First-principles data

- MgCd2Se3 [#186]: evGW0@PBEsol calculated direct gap Eg,dir 2.019 eV
- HfZnNiAl [#216]: SevenNet-l3i5 (machine-learned potential) softest optical mode frequency at q = 0 (negative if unstable) 104.6 1/cm
- MnFePt4Ni4 [P2/m]: LDA (remark: not the ground state) magnetization M 0.8 Bohr magnetons per atom
- Zn5SnSi [#123]: LDA V/N 17 Å^3/atom
- La2Rh3Zn [#166]: PBEsol bulk resistivity at room temperature 37 μΩ cm
- ZrTiC [#59]: PBEsol mean density of states in a window of roughly ±0.2 eV centred on EF 0.692 states/eV per atom, isotropically averaged Drude plasma energy 3.308 eV, ρ × λ (directional average) 14.06 10⁻¹⁶ Ω m²
- RbAu2AsSe4 [#23], 1.5 GPa: HSE06 calculated band gap 1.3 eV
- Al4AsBi3 [#25], using the Al4AsSb3 cell parameters: PBEsol (remark: doubtful: the gap is so narrow that the bands may be crossed or inverted) calculated direct gap Eg,dir 0.111 eV